MS2 run on CaMgMo2O8 in P2 (remark: doubtful: it includes the strain energy of another functional's geometry) finished: energy of mixing ΔE_mix (reference states: MgMoO₄ and CaMoO₄, both in space group P2/c) = 40.52 meV per atom